When Li2PbSnBr6 (R3) is calculated with r2SCAN+rVV10 shifted to the HSE06 gap, the refractive index perpendicular to the c axis at 589 nm is 2.25 and the refractive index at 589 nm for light polarized along c is 2.20.